Calculated properties

As2CuMn2O8 (P-1), (001) surface plane, 12.3 Å film / PBEsol / magnetic moment 0.7 μB per atom
AlCrCu (P4/nmm), (101) surface plane, 8.3 Å film / MS-PBEl (remark: doubtful: it includes the strain energy of another functional's geometry) / E_surf 2.3 J/m²
B3CsH8 (Cmcm) / DD-RSH-CAM / calculated largest eigenvalue gap in the neighborhood of the Fermi level 9.042 eV / calculated HOMO-LUMO gap 9.042 eV
GeIn4S10Si (P1) / PET-OMat-S (machine-learned potential) / enthalpy of formation -0.5 eV per atom
CoGeNb (Pnma), (001) surface plane, 3.5 Å film / HSE06 / E_vac − E_F 4.0 eV
AcClS (F-43m), (110) surface plane, 17.2 Å film / r²SCAN+rVV10 / ionisation energy 5.2 eV
MoO5V (P4/n), Sb_Mo center, 1 in 4 / PBEsol / lattice constant a 6.496 Å / unit-cell parameter c 4.387 Å / average distance from the dopant site to its 4 nearest neighbors 1.893 Å / per-atom volume change ΔV/V_0 -3.573 %
Sc2Te4Y (C2/m), (001) surface plane, 19.2 Å film / OFR2 (remark: doubtful: it includes the strain energy of another functional's geometry) / E_surf 0.9 J/m²
CInSc2 (R-3m), Sn_In center, 1 in 7 / r²SCAN / substitutional energy -0.5 eV
BeZnSn2As4 (I-4), Ga substituting for Sn (site 1 of 2), 1 in 10 / HSE06 / calculated largest eigenvalue gap in the neighborhood of the Fermi level 1.195 eV / calculated HOMO-LUMO gap 0.000 eV
BrClZr (R3m), nanosheet, 2 layers / BEEF-vdW / calculated band-gap energy 0.5 eV
AgCsKSb (Ama2) / r²SCAN / lattice constant a 6.607 Å / b lattice parameter 8.459 Å / unit-cell parameter c 11.13 Å / crystal density 4.288 g cm⁻³ / mean distance to the closest neighbouring atom 3.219 Å / minimum distance between any two atoms 2.698 Å
LuO6ScY2 (P-6m2), N_O center (next to 3 Lu), 1 in 18 / HSE06 (remark: doubtful) / calculated largest eigenvalue gap in the neighborhood of the Fermi level 2.634 eV
Mo4NbW (Cmm2), (010) surface plane, 6.7 Å film / PBEsol / E_vac − E_F 4.8 eV
Sc2MnS4 (Fd-3m), neutral Sc-on-Mn antisite, 28-atom cell / TM (remark: not the ground state; doubtful: the moment doesn't fit the electron count, so bands are partly filled on this k-mesh) / net spin magnetisation per cell 14.56 μ_B / largest single-site spin moment (m_max) 4.248 μ_B
Al3Fe4Ni (Cmmm) / PBEsol / enthalpy of formation -0.2 eV per atom
Sc3GeN2 (P63/mmc), C substituting for N, 1 in 12 / PBEsol / density of states N(E) averaged over approximately E_F ± 0.4 eV 0.224 states/eV per atom
Ga8Al3 (C2/m), (100) surface, 4.3 Å film / LDA (remark: doubtful) / E_vac − E_F 4.6 eV
In3PSb2 (P3m1) / r²SCAN / lattice constant a 4.485 Å / unit-cell parameter c 22.02 Å
CrAsO4 (Pnma), Pb substituting for Cr, 1 in 8 / PBEsol+U / net spin magnetisation per cell 20 μ_B / largest single-site spin moment (m_max) 2.900 μ_B
Pb3CdS4 (Imm2), (100) surface, 10.1 Å film / r²SCAN+rVV10 / calculated band-gap energy 0.9 eV
MgLa3Al2 (P4/mmm), (110) surface, 10.6 Å film / WC (remark: doubtful: it includes the strain energy of another functional's geometry) / E_surf 1.0 J/m²
Nb5Ni4P4 (P-1) / PBEsol / density of states N(E) averaged over approximately E_F ± 0.4 eV 0.495 states/eV per atom
F4MoO4W (C2/m) / r²SCAN+rVV10 / average volume per atom 12 A^3/atom